First-principles data

| Compound | Case | Functional | Remark | Migration barrier in the easiest direction minus the bulk's, plus the segregation energy [eV] |
|---|---|---|---|---|
| diffusion of the Si vacancy along the coincidence interface of tetragonal MoSi2(110) with N-terminated WC-type TaN(0001) | 4:9 surface unit cells, twist angle 0.1°, in-plane strain in TaN of 2.8% and 2.5% | DFT (PBEsol) | the same calculation in r2SCAN missed its lab check; an idealized interface | -0.38 |